{"compound": "Br2 Cs1 Li1", "space_group": "P4/nmm", "system": "(100) surface, 10.5 Å film", "method": "PBE+D3", "remark": "doubtful: it includes the strain energy of another functional's geometry", "surface formation energy [J/m2]": 0.28}
{"compound": "TiO2(B)", "space_group": "C2/m", "system": "(001) surface, 6.3 Å film", "experiment": "TiO2 (rutile, P42/mnm): mean surface energy = 2.2 J/m² (calorimetry)", "method": "SevenNet-l3i5 (machine-learned potential)", "surface formation energy [J/m2]": 0.41}
{"compound": "galena (PbS)", "system": "(110) surface, 10.6 Å film", "method": "PBE", "surface formation energy [J/m2]": 0.46}
{"compound": "Nb2CN", "space_group": "P3m1", "system": "(11-20) surface, 6.6 Å film", "method": "PBE", "surface formation energy [J/m2]": 1.43}
{"compound": "PdSe2", "space_group": "Pa-3", "system": "(001) surface, 9.3 Å film", "method": "MACE-MPA-0 (machine-learned potential)", "surface formation energy [J/m2]": 0.19}
{"compound": "Mg4 Se1 Te3", "space_group": "Cm", "system": "(010) surface, 9.0 Å film", "method": "PBE", "surface formation energy [J/m2]": 0.29}
{"compound": "C1 Ge2 Si3", "space_group": "Imm2", "system": "(100) surface, 7.3 Å film", "method": "PBEsol", "remark": "doubtful: it includes the strain energy of another functional's geometry", "surface formation energy [J/m2]": 1.12}
{"compound": "Ba1 Cs1 I3", "space_group": "Pnma", "system": "(100) surface, 9.1 Å film", "method": "WC", "surface formation energy [J/m2]": 0.16}
{"compound": "Co1 Ge1 Pd1", "space_group": "P4/nmm", "system": "(100) surface, 3.6 Å film", "method": "PET-OMat-S (machine-learned potential)", "surface formation energy [J/m2]": 1.39}
{"compound": "Tl4V2O7", "space_group": "P-3m1", "system": "(10-10) surface, 10.5 Å film", "method": "r2SCAN", "surface formation energy [J/m2]": 0.26}
{"compound": "TiMo", "space_group": "Cmmm", "system": "(010) surface, 11.7 Å film", "method": "LDA", "surface formation energy [J/m2]": 2.52}
{"compound": "O4 Ti1 V1", "space_group": "P-42_1m", "system": "(100) surface, 9.1 Å film", "method": "r2SCAN+D3(BJ)-ATM", "remark": "doubtful: it includes the strain energy of another functional's geometry", "surface formation energy [J/m2]": 0.85}
{"compound": "H1 In1 O2", "space_group": "Pmn2_1", "system": "(100) surface, 9.9 Å film", "method": "PBEsol", "surface formation energy [J/m2]": 1.25}
{"compound": "CsKTe3", "space_group": "Cmc21", "system": "(110) surface, 13.9 Å film", "method": "PW91", "remark": "doubtful: it includes the strain energy of another functional's geometry", "surface formation energy [J/m2]": 0.17}
{"compound": "delta-WN", "space_group": "P-6m2", "system": "(11-20) surface, 11.4 Å film", "method": "PET-OMAD-S (machine-learned potential)", "surface formation energy [J/m2]": 1.86}
{"compound": "Mg3 O4 Zn1", "space_group": "C2/m", "system": "(010) surface, 7.5 Å film", "method": "rigid-ion Morse (force field)", "surface formation energy [J/m2]": 2.00}
{"compound": "Ge2 Se1 Sn1 Te2", "space_group": "P3m1", "system": "(11-20) surface, 8.4 Å film", "method": "PBE", "remark": "doubtful: it includes the strain energy of another functional's geometry", "surface formation energy [J/m2]": 0.28}
{"compound": "Al1 Cu1", "space_group": "P4/mmm", "system": "(110) surface, 7.9 Å film", "method": "EAM (force field)", "surface formation energy [J/m2]": 1.26}
{"compound": "Cd1 Hg1 Se2", "space_group": "P3m1", "system": "(11-20) surface, 4.4 Å film", "method": "RPBE", "remark": "doubtful: it includes the strain energy of another functional's geometry", "surface formation energy [J/m2]": 0.06}
{"compound": "rocksalt MgS", "space_group": "Fm-3m", "system": "(001) surface, 7.8 Å film", "method": "SCAN", "surface formation energy [J/m2]": 0.52}
{"compound": "Co1 Si1 V1", "space_group": "Pnma", "system": "(010) surface, 5.3 Å film", "method": "PET-OMat-S (machine-learned potential)", "surface formation energy [J/m2]": 2.81}
{"compound": "SrZn2Ag", "space_group": "P4/mmm", "system": "(110) surface, 4.9 Å film", "method": "SevenNet-l3i5 (machine-learned potential)", "surface formation energy [J/m2]": 0.29}
{"compound": "HfZrO4", "space_group": "P21/c", "system": "(001) surface, 10.7 Å film", "method": "r2SCAN", "remark": "doubtful: it includes the strain energy of another functional's geometry", "surface formation energy [J/m2]": 1.58}
{"compound": "Bi1 O4 P1", "space_group": "Cmcm", "system": "(001) surface, 7.2 Å film", "method": "r2SCAN", "surface formation energy [J/m2]": 0.39}